First-principles data

## AuCu5Ga2 intermetallic (I4/mmm), neutral copper-on-gallium antisite (Cu(Ga)), supercell of 32 atoms
DFT (r2SCAN) results
density of states within about 0.4 eV of the Fermi level: 0.292 states/eV per atom

## HfTiC2 (P4/nmm), neutral C interstitial, 32-atom cell
DFT (r2SCAN) results
density of states within about 0.4 eV of the Fermi level: 0.174 states/eV per atom

## ordered HfS0.6SeTe0.4 (P3m1)
OFR2 results
density of states within about 0.4 eV of the Fermi level: 0.220 states/eV per atom

## Hf2NiAl3 intermetallic (R-3m), neutral hafnium vacancy (V(Hf)), supercell of 24 atoms
hybrid DFT (HSE06) results
density of states within about 0.4 eV of the Fermi level: 0.490 states/eV per atom

## CoAu3Al6 intermetallic (P3m1), cadmium atom occupying a gold lattice site (Cd(Au)) (next to 7 Al), substitution level 1/12
BEEF-vdW results
density of states within about 0.4 eV of the Fermi level: 0.289 states/eV per atom

## CaNi4O8 (calcium nickel oxide) (R-3m)
DFT (PBEsol) results
remark: doubtful: the moment doesn't fit the electron count, so bands are partly filled on this k-mesh
density of states within about 0.4 eV of the Fermi level: 0.615 states/eV per atom
spin polarisation near the Fermi level: 32.28 %
largest spin moment on one atom: 1.234 μB

## Pt3Sn4 intermetallic (R-3m), neutral platinum vacancy (V(Pt)) (next to 1 Pt and 7 Sn), supercell of 28 atoms
LAK results
density of states within about 0.4 eV of the Fermi level: 0.332 states/eV per atom

## ordered AgZnIn0.5Ga0.5 (Pm)
DFT (PBEsol) results
density of states within about 0.4 eV of the Fermi level: 0.320 states/eV per atom
energy of mixing from AgZnGa and AgZnIn in the P3m1 structure: 4.723 meV/atom

## ordered SnSi2.5Ge0.5C3 (R3m), boron atom occupying a carbon lattice site (B(C)) (site 4 of 6), substitution level 1/18
BEEF-vdW results
density of states within about 0.4 eV of the Fermi level: 0.057 states/eV per atom

## La6NiSn2 intermetallic (P31m)
DFT (LDA) results
remark: doubtful: the cell's symmetry or starting geometry may have kept it from a lower structure
density of states within about 0.4 eV of the Fermi level: 1.226 states/eV per atom

## NiCuAl3 intermetallic (P3m1), neutral nickel vacancy (V(Ni)), supercell of 30 atoms
vdW-DF-C09 results
density of states within about 0.4 eV of the Fermi level: 0.216 states/eV per atom

## Ba3ZrRu2O9 (barium zirconium ruthenium oxide) (P6_3/mmc)
r²SCAN+D3(BJ) results
density of states within about 0.4 eV of the Fermi level: 0.460 states/eV per atom

## Ru3IrCu2Al6 intermetallic (P4/mmm)
DFT (PBEsol) results
density of states within about 0.4 eV of the Fermi level: 0.480 states/eV per atom

## PdPtGe (palladium platinum germanide) (P31m), neutral platinum-on-germanium antisite (Pt(Ge)) (next to 3 Pd and 6 Pt), supercell of 27 atoms
MS0 results
density of states within about 0.4 eV of the Fermi level: 0.484 states/eV per atom

## Au4Zn3In intermetallic (Pmma), lead atom occupying an indium lattice site (Pb(In)), substitution level 1/4
DFT (PBEsol) results
density of states within about 0.4 eV of the Fermi level: 0.266 states/eV per atom

## Y5RuIn4 intermetallic (P4/mmm), neutral indium vacancy (V(In)) (12-fold site), supercell of 40 atoms
DFT (PBEsol) results
density of states within about 0.4 eV of the Fermi level: 0.640 states/eV per atom